First-principles data

When MnF₃ (P321) is calculated with r2SCAN+U, the electron density of states mass is 2.7 m_e, the effective density of conduction states at 300 K is 1.1e+20 per cm³, the distance to the next conduction band of its spin is 0.19 eV, the distance to the conduction bottom of the other spin is 2.65 eV, the hole mass is 2.5 m_e and the hole density of states mass is 2.5 m_e.
When KLi₂OsBr₈ (P-1) is calculated with r2SCAN+rVV10, the electron density of states mass is 9.3 m_e, the effective density of conduction states at 300 K is 7.2e+20 per cm³, the distance to the next conduction band of its spin is 0.00 eV, the hole mass is 3.3 m_e, the hole density of states mass is 4.0 m_e and the effective density of valence states at 300 K is 2e+20 per cm³.
When K2Bi2SnS6 (C2/m) is calculated with r2SCAN+rVV10, the electron density of states mass is 1.5 m_e, the effective density of conduction states at 300 K is 4.6e+19 per cm³, the distance to the next conduction band is 1.19 eV, the hole mass is 0.77 m_e, the hole density of states mass is 2.2 m_e and the effective density of valence states at 300 K is 8.1e+19 per cm³.
We ran r2SCAN+rVV10 on ordered Cs₀.₅Li₀.₅NdSe₂ (Cmcm) and found that its electron density of states mass is 0.67 m_e, its effective density of conduction states at 300 K is 1.4e+19 per cm³, its distance to the next conduction band is 0.01 eV, its hole mass is 1.3 m_e, its hole density of states mass is 3.6 m_e and its effective density of valence states at 300 K is 1.7e+20 per cm³.
We ran DFT-r2SCAN on Ba₃SnTa₂O₉ (P-3m1) and found that its electron density of states mass is 5.7 m_e, its effective density of conduction states at 300 K is 3.4e+20 per cm³, its distance to the next conduction band is 0.00 eV, its hole mass is 0.60 m_e, its hole density of states mass is 0.56 m_e and its effective density of valence states at 300 K is 1.1e+19 per cm³.
We ran DFT-r2SCAN on Na₃AuIn₃O₈ (C2/m) and found that its electron density of states mass is 1.3 m_e, its effective density of conduction states at 300 K is 3.5e+19 per cm³, its distance to the next conduction band of its spin is 0.73 eV, its hole mass is 4.5 m_e, its hole density of states mass is 7.9 m_e and its effective density of valence states at 300 K is 5.6e+20 per cm³.
We ran DFT-r2SCAN on Cs₃PuO₄(OH)₂·3H₂O (C2/c) and found that its electron density of states mass is 19 m_e, its effective density of conduction states at 300 K is 2e+21 per cm³, its distance to the next conduction band of its spin is 0.00 eV, its distance to the conduction bottom of the other spin is 0.07 eV, its hole density of states mass is 26 m_e and its effective density of valence states at 300 K is 3.2e+21 per cm³.
We ran DFT-r2SCAN on K₂LiBP₂O₈ (P2₁/c) and found that its electron density of states mass is 0.55 m_e, its effective density of conduction states at 300 K is 1e+19 per cm³, its distance to the next conduction band is 1.42 eV, its hole mass is 14 m_e, its hole density of states mass is 14 m_e and its effective density of valence states at 300 K is 1.3e+21 per cm³.
We ran DFT-r2SCAN on Sr₈Cr₃N₈ (C2/m) and found that its electron density of states mass is 7.6 m_e, its effective density of conduction states at 300 K is 5.2e+20 per cm³, its distance to the next conduction band of its spin is 0.00 eV, its hole mass is 2.7 m_e, its hole density of states mass is 2.2 m_e and its effective density of valence states at 300 K is 8.3e+19 per cm³.
We ran r2SCAN+rVV10 on Ba₃GaSe₄Cl (Pnma) and found that its electron density of states mass is 0.75 m_e, its effective density of conduction states at 300 K is 1.6e+19 per cm³, its distance to the next conduction band is 0.02 eV, its hole mass is 1.5 m_e, its hole density of states mass is 2.5 m_e and its effective density of valence states at 300 K is 1e+20 per cm³.
When NaIn₂PuI₆ (R3) is calculated with r2SCAN+rVV10, the electron density of states mass is 8.8 m_e, the effective density of conduction states at 300 K is 6.5e+20 per cm³, the distance to the next conduction band of its spin is 0.00 eV, the distance to the conduction bottom of the other spin is 1.69 eV, the hole mass is 16 m_e and the hole density of states mass is 4.0 m_e.
We ran r2SCAN+rVV10 on TlBa2DyS5 (Cmc21) and found that its electron density of states mass is 0.27 m_e, its effective density of conduction states at 300 K is 3.6e+18 per cm³, its distance to the next conduction band is 1.01 eV, its hole mass is 2.4 m_e, its hole density of states mass is 3.1 m_e and its effective density of valence states at 300 K is 1.3e+20 per cm³.
We ran r2SCAN+rVV10 on LaGdCl₃ (C2/m) and found that its electron density of states mass is 3.6 m_e, its effective density of conduction states at 300 K is 1.7e+20 per cm³, its distance to the next conduction band of its spin is 0.01 eV, its hole mass is 4.6 m_e, its hole density of states mass is 5.9 m_e and its effective density of valence states at 300 K is 3.6e+20 per cm³.
We ran DFT-r2SCAN on YSiS₃ (P2₁/c) and found that its electron density of states mass is 3.5 m_e, its effective density of conduction states at 300 K is 1.6e+20 per cm³, its distance to the next conduction band is 0.00 eV, its hole mass is 1.2 m_e, its hole density of states mass is 1.4 m_e and its effective density of valence states at 300 K is 4.2e+19 per cm³.
When NaY₂PaS₆ (R3) is calculated with r2SCAN+rVV10, the electron density of states mass is 20 m_e, the effective density of conduction states at 300 K is 2.2e+21 per cm³, the distance to the next conduction band is 0.16 eV, the hole mass is 4.8 m_e, the hole density of states mass is 14 m_e and the effective density of valence states at 300 K is 1.3e+21 per cm³.
When Rb₂Ni₃F₈ (C2/m) is calculated with r2SCAN+U, the electron density of states mass is 11 m_e, the effective density of conduction states at 300 K is 9.1e+20 per cm³, the distance to the next conduction band of its spin is 0.00 eV, the distance to the conduction bottom of the other spin is 0.21 eV, the hole mass is 10 m_e and the hole density of states mass is 7.9 m_e.
When Li3BiMnO6 (C2) is calculated with r2SCAN+U, the electron density of states mass is 1.4 m_e, the effective density of conduction states at 300 K is 4.4e+19 per cm³, the distance to the next conduction band of its spin is 0.30 eV, the hole mass is 6.0 m_e, the hole density of states mass is 11 m_e and the effective density of valence states at 300 K is 9.4e+20 per cm³.
When Hf3Au4Sn4 (I-42m) is calculated with DFT-r2SCAN, the electron density of states mass is 1.2 m_e, the effective density of conduction states at 300 K is 3.4e+19 per cm³, the distance to the next conduction band is 0.00 eV, the hole mass is 0.45 m_e, the hole density of states mass is 1.3 m_e and the effective density of valence states at 300 K is 3.9e+19 per cm³.
We ran r2SCAN+U on Ni3CoF8 (C222) and found that its electron density of states mass is 21 m_e, its effective density of conduction states at 300 K is 2.3e+21 per cm³, its distance to the next conduction band of its spin is 0.01 eV, its distance to the conduction bottom of the other spin is 0.01 eV, its hole density of states mass is 25 m_e and its effective density of valence states at 300 K is 3.2e+21 per cm³.
We ran r2SCAN+rVV10 on C₃₆H₃₆Fe₂O₂S₂Sn (P1) and found that its electron density of states mass is 9.0 m_e, its effective density of conduction states at 300 K is 6.8e+20 per cm³, its distance to the next conduction band is 0.04 eV, its hole density of states mass is 19 m_e, its effective density of valence states at 300 K is 2e+21 per cm³ and its distance to the next valence band is 0.02 eV.
We ran DFT-r2SCAN on GeNb3(PO4)6 (R3) and found that its electron density of states mass is 4.5 m_e, its effective density of conduction states at 300 K is 2.4e+20 per cm³, its distance to the next conduction band of its spin is 0.05 eV, its distance to the conduction bottom of the other spin is 0.20 eV, its hole mass is 8.2 m_e and its hole density of states mass is 6.2 m_e.
When FeCrV₄O₁₂ (C2) is calculated with r2SCAN+U, the electron density of states mass is 3.8 m_e, the effective density of conduction states at 300 K is 1.9e+20 per cm³, the distance to the next conduction band of its spin is 0.13 eV, the distance to the conduction bottom of the other spin is 0.64 eV, the hole mass is 11 m_e and the hole density of states mass is 7.6 m_e.
We ran DFT-r2SCAN on RbBaCoH₆ (F-43m) and found that its electron density of states mass is 3.0 m_e, its effective density of conduction states at 300 K is 1.3e+20 per cm³, its distance to the next conduction band is 1.72 eV, its hole mass is 39 m_e, its hole density of states mass is 42 m_e and its effective density of valence states at 300 K is 6.9e+21 per cm³.
We ran DFT-r2SCAN on K₃LiIrO₄ (C2/c) and found that its electron density of states mass is 26 m_e, its effective density of conduction states at 300 K is 3.4e+21 per cm³, its distance to the next conduction band of its spin is 0.00 eV, its hole mass is 27 m_e, its hole density of states mass is 14 m_e and its effective density of valence states at 300 K is 1.3e+21 per cm³.